Computed values

| compound | symmetry | system | theory | remark | E_f(strained) − E_f(unstrained) for q = +1 at EF = E_VBM, hydrostatic ΔV/V0 = -1.5% [meV] | E_f(strained) − E_f(unstrained) for q = +1 at EF = E_VBM, hydrostatic ΔV/V0 = +1.5% [meV] | formation enthalpy change of the defect in charge state +1 with -2% equibiaxial strain in the (001) plane, Fermi energy at the valence-band edge [meV] | formation enthalpy change of the defect in charge state +1 with +2% equibiaxial strain in the (001) plane, Fermi energy at the valence-band edge [meV] | change in defect formation energy at -1% strain under uniaxial stress along [100], charge state +1, Fermi level at the VBM [meV] | change in defect formation energy at +1% strain under uniaxial stress along [100], charge state +1, Fermi level at the VBM [meV] |
|---|---|---|---|---|---|---|---|---|---|---|
| 4H-SiC | P63mc | Al on Si's site next to Si on C's site, in its lowest form at each charge | HSE06 hybrid DFT | not checked against measurements | 324 | -322 | 1348 | -1100 | 312 | -207 |